{"compound": "Zn- and W-codoped o-ZrO2 (Pca2₁), Zn at 3.12% and W at 3.12% of the cation sublattice", "system": "σ = 0, Zr30ZnWO64 SQS (one configuration), monodomain, direction 1 = longest axis, direction 3 = +P defined from the fluorite structure", "method": "r²SCAN", "remark": "not checked against measurements", "piezoelectric coefficient e33 [C m⁻²]": -1.77, "piezoelectric coefficient e31 [C m⁻²]": -2.82, "piezoelectric coefficient e32 [C m⁻²]": -2.22, "piezoelectric coefficient e15 [C m⁻²]": -0.40, "piezoelectric coefficient e24 [C m⁻²]": 0.68}
{"compound": "4H-SiC", "system": "Cr substituting for Si, at a cubic (k) Si lattice site, total spin moment 2 μB in the 0 charge state and 3 μB in the -1 charge state", "method": "HSE06 + one-dimensional multiphonon theory", "remark": "from an extrapolated curve; such values missed their lab check badly, and real capture can be far faster", "electron capture cross section by direct multiphonon emission at 300 K for the defect in charge state 0 [cm²]": 6.7e-16, "electron capture cross section by direct multiphonon emission at 150 K for the defect in charge state 0 [cm²]": 8.5e-16, "electron capture cross section by direct multiphonon emission at 450 K for the defect in charge state 0 [cm²]": 6.5e-16, "electron capture coefficient Cn at 300 K by direct multiphonon capture, initial charge state 0 [cm³/s]": 1.3e-08, "thermal activation energy of σn near 300 K, electron capture at q = 0 [eV]": 0.00}